Q: What does rev-vdW-DF2 give for the band of the O-H stretch of weakly hydrogen-bonded OH bonded to Si (the higher in wavenumber of 2 such; 2 modes per cell) at the reacting site before the step O-H* + Hf(MeCp)2Me(OMe) → O-Hf(MeCp)Me(OMe)* + MeCpH on (101)-oriented alpha-cristobalite SiO2 with 4.9 Q3 Si-OH surface sites per nm² (cell area 1.6 nm²) (remark: not checked against measurements)?
A: The infrared band strength per cell for out-of-plane polarisation is 6.0 km/mol.

Task: estimate the r2SCAN+rVV10 result for the band of the antisymmetric deformation of SiH3 bonded to Si (2 modes per cell) at the reacting site after the step Si2H6(g) → Si2H5* + H* (at two bonded surface atoms (bare Si and bare Ge)) on otherwise H-saturated Si(110) surface (cell area 1.3 nm²) (remark: not checked against measurements; the product may have lower forms).
Answer: infrared band strength per cell for out-of-plane polarisation 52 km/mol